Calculated properties

compound  functional  remark  on-terrace surface-diffusion hopping rate per path at 25 °C [s⁻¹]  on-terrace surface-diffusion hopping rate per path at 100 °C [s⁻¹]  on-terrace surface-diffusion hopping rate per path at 250 °C [s⁻¹]  on-terrace surface-diffusion hopping rate per path at 400 °C [s⁻¹]
stepped Cu(100) with a single Cu adatom and a close-packed step having Al at every second edge position  transition-state theory on r²SCAN+rVV10  this method missed its lab check on barriers; the added element's arrangement is assumed  89  12000  3.2e+06  7.2e+07
a single Rh adatom at a B step (with a triangular microfacet), with Sb in every second site of its edge, of Rh(111)  transition-state theory on RPBE with PBEsol's prefactor  the same calculation in r2SCAN+rVV10 missed its lab check on barriers; the adatom is metastable, as it's lower once it enters or rearranges the surface; the added element's arrangement is assumed  1.2e+09  5.5e+09  3e+10  7.8e+10